Simulation summary

RbTmSnBr6 (P312) | r2SCAN+rVV10 | principal component of the electric field gradient at the bromine site -11.1 ×10²¹ V/m² | asymmetry parameter of the electric field gradient at Br 0.54 | unsigned quadrupole coupling constant (QCC) of Br 82.6 MHz | maximum bromine nuclear quadrupole resonance (NQR) frequency 43.3 MHz
YPd3Ga4 (P4/mmm) | r2SCAN meta-GGA | wavelength of the reflectance dip 400 nm | reflectance R(λ_dip) 46 %
RbTbP4O12 (P21/c) | r2SCAN meta-GGA (remark: 4f levels left out) | hull distance 0.0 meV/atom | density ρ 3.85 g/cc
Ag4Zn2In (P1) | r2SCAN meta-GGA | 4d-projected electron count per Ag site in the occupied bands 9.8 | centre of gravity of the occupied Ag 4d states with respect to the Fermi energy -5.17 eV | 3d-projected electron count per Zn site in the occupied bands 10 | centre of gravity of the occupied Zn 3d states with respect to the Fermi energy -7.72 eV | 5s-projected electron count per In site in the occupied bands 1.5 | centre of gravity of the occupied In 5s states with respect to the Fermi energy -5.98 eV
Ba3CaTe4 (P2/c) | r2SCAN+rVV10 | 44 component of the elastic stiffness tensor in Voigt notation 27.9 GPa | 55 component of the elastic stiffness tensor in Voigt notation 28.3 GPa | 66 component of the elastic stiffness tensor in Voigt notation 20.6 GPa | 15 component of the elastic stiffness tensor in Voigt notation -10.8 GPa | 25 component of the elastic stiffness tensor in Voigt notation 10.6 GPa | 35 component of the elastic stiffness tensor in Voigt notation 0.0 GPa
La2Au5Sn3 (C2/c) | r2SCAN meta-GGA | Fermi-level density of states g(E_F) in the presence of SOC 0.45 per eV per atom
Na5InI6 (C2/m) | r2SCAN+rVV10 | ΔE_f -1.29 eV atom⁻¹
CaY2Si3O10 (P-1) | r2SCAN meta-GGA | mean net atomic charge of Ca from Bader analysis 1.66 e | mean net atomic charge of Y from Bader analysis 2.31 e | mean net atomic charge of Si from Bader analysis 3.32 e | mean net atomic charge of O from Bader analysis -1.62 e
AgMn3Sn2S8 (R3m), 119Sn Mössbauer effect | r2SCAN meta-GGA | average isomer shift relative to CaSnO3 or SnO2 1.60 mm/s
Co2NiRh (Pmma) | r2SCAN meta-GGA | unscreened Drude plasma frequency ħω_p 6.00 eV | lowest principal unscreened plasma frequency 5.77 eV | localized surface plasmon resonance quality factor −ε_1/ε_2 at 633 nm 0.47 | α_s (opaque sample) 28 % | luminous transmittance of a 10 nm thick film 16 % | width of the hyperbolic region 0.00 eV
Y2VMoSi2C (Cm) | r2SCAN meta-GGA | absorption cross section per unit volume of a small sphere in water from 400 to 700 nm 14 μm²/μm³ | absorption cross section per unit volume of a small sphere in water from 700 to 1350 nm 4.7 μm²/μm³
TiPt12In3 (P4/mmm) | r2SCAN meta-GGA | 11 component of the elastic stiffness tensor in Voigt notation 307 GPa | 12 component of the elastic stiffness tensor in Voigt notation 188 GPa | 13 component of the elastic stiffness tensor in Voigt notation 188 GPa | 33 component of the elastic stiffness tensor in Voigt notation 301 GPa | 44 component of the elastic stiffness tensor in Voigt notation 90.1 GPa | 66 component of the elastic stiffness tensor in Voigt notation 95.3 GPa
Ba2CaNpO6 (P21/c) | r2SCAN meta-GGA | electron effective mass at 17° from the normal to the bc plane 10 m0 | electron effective mass along a direction 17° from [001] 14 m0 | effective mass of electrons along the crystallographic b axis 15 m0
BiGaCrO5 (C2/c) | r2SCAN+U | Fermi-level density of states g(E_F) in the presence of SOC 0.17 per eV per atom
Ba2CuAgAs2 (P-6m2) | r2SCAN+rVV10 | 4s-projected electron count per As site in the occupied bands 1.8 | arsenic 4s band centre (filled states only, valence band top at zero) -10.79 eV | 4p-projected electron count per As site in the occupied bands 4.7 | arsenic 4p band centre (filled states only, valence band top at zero) -2.60 eV
Ba2Mn(HPO4)2(H2PO4)2 (P21/c) | r2SCAN+U | distance between the nearest hydrogen and oxygen atoms 1.00 angstrom | distance between the nearest phosphorus and oxygen atoms 1.51 angstrom | distance between the nearest manganese and oxygen atoms 2.15 angstrom | distance between the nearest barium and oxygen atoms 2.67 angstrom
C8H6N2O (P21/c) | r2SCAN+rVV10 | volume per atom 9.3 A^3/atom
CaY3Pd4 (P4/mmm) | r2SCAN meta-GGA | imaginary dielectric function ε_2 (interband only) at 3 eV 5.6 | imaginary dielectric function ε_2 (interband only) at 5 eV 8.9
NiAs-type CoSb (P63/mmc) | r2SCAN meta-GGA | color coordinate L* 74 | CIE 1976 a* coordinate 6 | CIELAB b* (+ yellow, − blue) 7 | chroma C* 9
YGaSi (I41md) | r2SCAN meta-GGA | ΔE_f -0.73 eV atom⁻¹
La6RhBr10 (P-1) | r2SCAN+rVV10 | principal component of the electric field gradient at the rhodium site 18.7 ×10²¹ V/m² | asymmetry parameter of the electric field gradient at Rh 0.12
La2IrZn3Ga4 (P-4m2) | r2SCAN meta-GGA | plasma energy 4.25 eV | rms Fermi velocity ⟨v_F²⟩^(1/2) 5.09 ×10⁵ m/s | product of resistivity and mean free path 15.7 ×10⁻¹⁶ Ω m² | ω_p,min 3.94 eV | max. plasma freq. 4.40 eV | ρλ along the most favorable axis 14.9 ×10⁻¹⁶ Ω m²
Ca7RuN6 (Pbcn) | r2SCAN shifted to the HSE06 gap | calculated excess of the optical onset over the energy gap 0.03 eV | energy at which direct absorption first reaches 10 per micrometre 1.31 eV | linear absorption coefficient (direct transitions, 589 nm) 19 per μm | η_max of an ideal 0.5 μm thick solar cell (direct transitions only) 32.1 %
KHf2N3 (Cmcm) | r2SCAN meta-GGA | calculated lowest direct bandgap including spin-orbit interaction 1.14 eV